## SrAl [No. 63]
PBEsol results
lowest ω$_{opt}$(Γ) (< 0 if imaginary): 92.06 cm⁻¹

## In$_2$Al$_5$As$_5$Bi$_2$ [No. 160]
PBEsol+D3 results
remark: doubtful: it includes the strain energy of another functional's geometry
ΔH$_f$: -0.19 eV per atom

## WAlO4 [Cmmm], +1.2% biaxial strain in the (010) plane
r²SCAN results
unit-cell parameter a: 6.409 Å
cell length b: 6.592 Å
c lattice constant: 2.861 Å
D$_{calc}$: 7.551 g cm⁻³
nearest-neighbor distance averaged over all atoms: 1.902 Å
shortest Al nearest-neighbour distance: 1.885 Å
lab value: unstrained WAlO4 (C2/m): density = 7.69 g/cm³ (single crystal)

## MgNbGa$_2$ [No. 123]
HSE06 results
ΔH$_f$: -0.22 eV per atom

## cubic BAs [F-43m]
PBEsol on HSE06 bands with spin–orbit coupling results
isotropic average of the electron mobility at T = 300 K: 1508 cm²/(V s)
directionally averaged hole mobility at 300 K: 2410 cm²/(V s)

## SrCo$_2$Sn$_2$ [No. 139]
r²SCAN results
D$_{calc}$: 7.027 g cm⁻³
nearest-neighbor distance averaged over all atoms: 2.680 Å
unit-cell parameter a: 4.293 Å
c lattice constant: 11.36 Å
avg. NN distance at the Sn site (4 neighbors): 2.497 Å

## Al$_5$P$_2$AsN$_2$ [No. 119]
LDA results
remark: without LO-TO splitting
highest phonon wavenumber at q = 0 (without LO–TO splitting): 613 cm⁻¹

## Hf$_4$Al$_3$ [No. 191]
LDA results
atomic volume: 18.0 Å³/atom

## HfTiSe4 [P2/m], -1% biaxial strain in the (100) plane
LDA results
atomic volume: 21.2 Å³/atom

## HfPd$_3$Au$_2$ [No. 65]
HSE12 results
lowest ω$_{opt}$(Γ) (< 0 if imaginary): 84.10 cm⁻¹

## Mg$_5$ZnO$_6$ [No. 187], at p = 2 GPa
r²SCAN results
atomic volume: 10.9 Å³/atom

## Sr$_2$SbSnAs [No. 11]
GW (G0W0 from r2SCAN) results
computed band gap E$_g$: 0.87 eV